Calculated properties

When cubic ScAgCuCd (#216) is calculated with DFT (PBEsol), the volume per atom is 17.0 Å^3/atom.